Calculations on ordered AlSb₀.₅P₀.₅ in I4̄2d, tetragonal with r2SCAN with spin–orbit coupling yield a undoped conductivity over relaxation time (a, 900 K) of 0.0014 ×10¹⁸ per Ω m s and a undoped conductivity over relaxation time (c, 900 K) of 0.0011 ×10¹⁸ per Ω m s.